a-In–Ga–Zn–O with cation ratio In:Ga:Zn = 1:2:1, O atom (of a hydroxyl; neighbours In at 2.17 Å (which has 5 O), In at 2.26 Å (6 O), Zn at 2.26 Å (5 O); H at 0.971 Å; 0.97 Å from the defect) at interstitial H (charge +1; as a hydroxyl; nearest metals In at 2.6 Å, Zn at 2.7 Å, In at 2.8 Å, Zn at 2.9 Å and In at 3.0 Å)
functional: r2SCAN with a full core hole
remark: such values missed their lab check; a learned potential made the glass
shift of the onset of the O K-edge absorption (relative to the same atom without the defect): 2.14 eV
shift of the centroid of the O K-edge absorption (relative to the same atom without the defect): 0.73 eV

a-In–Ga–Zn–O with cation ratio In:Ga:Zn = 3:1:2, O atom (neighbours Ga at 1.92 Å (which has 5 O), Zn at 2.07 Å (4 O), In at 2.12 Å (4 O), Zn at 2.25 Å (5 O); 3.31 Å from the defect) at an O vacancy (charge 0; the missing O was bonded to 3 In; nearest metals In at 1.9 Å, In at 1.9 Å, In at 2.3 Å, Zn at 3.5 Å and Zn at 3.5 Å)
functional: r2SCAN with half a core hole
remark: such values missed their lab check; a learned potential made the glass
shift of the onset of the O K-edge absorption (relative to the same atom without the defect): -0.75 eV
shift of the centroid of the O K-edge absorption (relative to the same atom without the defect): -0.02 eV